Computed values

Task: estimate the vdW-DF result for MgCdGe2P4 in No. 82 (under biaxial strain of +2.4% in the (001) plane, other dimensions fixed).
Answer: hole conductivity effective mass (directional harmonic mean) 0.226 m_0

Task: estimate the GGA-PBEsol result for Si2TaGeO8 in No. 25.
Answer: DOS near EF (about ±0.4 eV) 0.170 states/eV per atom

Q: What does AM05 give for L12 ScPd3 in No. 221?
A: The DOS near EF (about ±0.2 eV) is 0.601 states/eV per atom and the mean carrier speed at the Fermi energy is 3.906 10⁵ m/s.

Task: estimate the PET-OMAD-S+D3(BJ) (machine-learned potential) result for YInN2 in No. 166 (remark: without LO-TO splitting).
Answer: highest optical phonon frequency at Γ 565 cm^-1